First-principles data

With PBE0-D3(BJ)/SMD//B3LYP-D4, we obtain for Si-N bond breaking by 2 HF (aqueous, Si3N4 cluster model Si(NH2)2(OH)-NH2) (3 further explicit H2O molecules, [etchant] 1 M, preassociated, second alternative path, associative pathway) (remark: this method missed its lab check; ωB97M-V's Si-N barriers are far below those from measured etch rates) a Gibbs energy barrier at 25 °C (largest rise from the reactants or any minimum reached first) of 46.5 kJ/mol.
With ωB97M-V/SMD//B3LYP-D4, we obtain for the hydrolytic cleavage of the Si–N bond of SiF2-NH in the cyclic silicon nitride cluster SiF2NH(SiH2NH)3 by aqueous acid (H3O⁺) (explicit solvation by 3 further H2O, 1 mol dm⁻³ etchant, by an associative mechanism) (remark: this method missed its lab check; ωB97M-V's Si-N barriers are far below those from measured etch rates) a Gibbs energy barrier at 25 °C (largest rise from the reactants or any minimum reached first) of 52.9 kJ/mol, a log10 of the Eyring rate per bond in s⁻¹ (25 °C, 1 mol/L of etchant) of 3.5 and a log10 of the second-order Eyring rate constant per bond in L mol⁻¹ s⁻¹ (25 °C, dilute limit) of 3.5.
Calculations on Y-O bond scission in Y(OH)2(H2O)-OSi(OH)3 (Y silicate cluster model) by aqueous HF in the presence of H3O⁺ (3 extra explicit H2O, [etchant] = 1 M (pre-associated), not the lowest path found, metal first coordinates the incoming group) with r²SCAN-D4/SMD//B3LYP-D4 (remark: this method missed its lab check; the metal has fewer neighbors than in many solids, so may react far more easily than its film; the metal may hold too few waters; ωB97M-V's barriers on metals are below measured ones; forms with a further bridge, which can be much lower, were left out) yield a Gibbs energy barrier at 25 °C (largest rise from the reactants or any minimum reached first) of 43.0 kJ/mol.
With LC-ωPBE-D3(BJ)/SMD//B3LYP-D4, we obtain for Si–H bond cleavage in Si(SiH3)3-H (Si cluster model) by H2O in aqueous solution (associative pathway in pure water, 4 extra explicit H2O) (remark: this method missed its lab check) a Gibbs energy barrier at 25 °C (largest rise from the reactants or any minimum reached first) of 127.3 kJ/mol and a log10 of the Eyring rate per bond in s⁻¹ (25 °C, in pure water) of -9.5.
With LC-ωPBE-D3(BJ)/SMD//B3LYP-D4, we obtain for the aqueous cleavage of the Si-Sb bond of SiF3-SbH2 (a cluster model of antimony-doped silicon) by F⁻ (3 added explicit waters, c(etchant) = 1 mol/L, associative path instead of the lowest path located) (remark: this method missed its lab check; rough, as a constrained structure stands in for a saddle) a Gibbs energy barrier at 25 °C (largest rise from the reactants or any minimum reached first) of 43.8 kJ/mol.
With PBE0-D3(BJ)/SMD//B3LYP-D4, we obtain for Si-N bond breaking by H2O (H3PO4-assisted, aqueous, Si3N4 cluster model Si(NH2)3-NHSiH3) (3 added explicit waters, c(etchant) = 1 mol/L, associative path instead of the lowest path located) (remark: this method missed its lab check; ωB97M-V's Si-N barriers are far below those from measured etch rates) a Gibbs energy barrier at 25 °C (largest rise from the reactants or any minimum reached first) of 37.8 kJ/mol.
Calculations on wet-chemical Si-Ge bond oxidation in SiGe (Si(GeH3)3-GeH3 cluster) by aqueous H2O2 containing NH3 (3 additional explicit water molecules, 1 M preassociated etchant, stepwise oxidation) with PBE0-D3(BJ)/SMD//B3LYP-D4 (remark: this method missed its lab check; ωB97M-V's barriers for Ge and SiGe are far above those from measured etch rates) yield a Gibbs energy barrier at 25 °C (largest rise from the reactants or any minimum reached first) of 89.8 kJ/mol and a log10 of the Eyring rate per bond in s⁻¹ (25 °C, 1 mol/L of preassociated etchant) of -2.9.
Calculations on the aqueous cleavage of the Si-O bond of Si(OSiH3)2(O⁻)-OSiH3 (a cluster model of SiO2 in an alkali) by HF2⁻ (explicit solvation by 3 further H2O, 1 mol dm⁻³ etchant, by an associative mechanism) with ωB97M-V/SMD//B3LYP-D4 (remark: this method missed its lab check; continuum solvation is poor at so high a charge) yield a Gibbs energy barrier at 25 °C (largest rise from the reactants or any minimum reached first) of 51.1 kJ/mol, a log10 of the Eyring rate per bond in s⁻¹ (25 °C, 1 mol/L of etchant) of 3.8 and a log10 of the second-order Eyring rate constant per bond in L mol⁻¹ s⁻¹ (25 °C, dilute limit) of 5.3.
With PBE0-D3(BJ)/SMD//B3LYP-D4, we obtain for the aqueous cleavage of the In-O bond of In(OH)2(H2O)-OIn(OH)2(H2O) (a cluster model of In2O3) by HO2⁻ (keeping its O-O bond) (3 further explicit waters, etchant at 1 mol/L, a path on which the metal first binds the new group) (remark: this method missed its lab check; the metal has fewer neighbors than in many solids, so may react far more easily than its film; the metal may hold too few waters; ωB97M-V's barriers on metals are below measured ones; forms with a further bridge, which can be much lower, were left out) a Gibbs energy barrier at 25 °C (largest rise from the reactants or any minimum reached first) of 33.2 kJ/mol and a log10 of the Eyring rate per bond in s⁻¹ (25 °C, 1 mol/L of etchant) of 7.0.
Calculations on the aqueous cleavage of the Si-Si bond of Si(SiH3)(OH)2-SiH3 (a cluster model of silicon) by HF2⁻ (1 further explicit water, etchant at 1 mol/L, associative path) with r²SCAN-D4/SMD//B3LYP-D4 (remark: this method missed its lab check; with so few waters the barrier may be far off) yield a Gibbs energy barrier at 25 °C (largest rise from the reactants or any minimum reached first) of 54.8 kJ/mol and a log10 of the Eyring rate per bond in s⁻¹ (25 °C, 1 mol/L of etchant) of 3.2.
Calculations on Si–C bond breaking by OH⁻ ions in aqueous solution for SiF3–CH2OH, a cluster model of an unexposed or plasma-treated low-k dielectric film (3 added explicit waters, c(etchant) = 1 mol/L, associative path instead of the lowest path located) with r²SCAN-D4/SMD//B3LYP-D4 (remark: this method missed its lab check) yield a Gibbs energy barrier at 25 °C (largest rise from the reactants or any minimum reached first) of 127.4 kJ/mol.
Calculations on the aqueous cleavage of the Si-H bond of SiH2(GeH3)-H (a cluster model of SiGe) by HF with H3O⁺ (3 further explicit waters, etchant at 1 mol/L, its parts already together, direct path with no adduct) with ωB97M-V/SMD//B3LYP-D4 (remark: this method missed its lab check) yield a Gibbs energy barrier at 25 °C (largest rise from the reactants or any minimum reached first) of 97.9 kJ/mol and a log10 of the Eyring rate per bond in s⁻¹ (25 °C, 1 mol/L of preassociated etchant) of -4.4.